DFT results

- BF insertion into H₃C-GeH₃: CCSD(T) (PySCF, jul-cc-pV(D+d)Z) reaction energy -203.26 kJ/mol, singlet-triplet gap of the attacker 336.77 kJ/mol
- the insertion of P(OH) into H3Si-OH: CCSD(T) (PySCF, jul-cc-pV(D+d)Z) reaction energy -187.91 kJ/mol
- the insertion of BF into H3Si-SiH3: ωB97M-V (Psi4) reaction energy -137.56 kJ/mol, singlet-triplet gap of the attacker 360.51 kJ/mol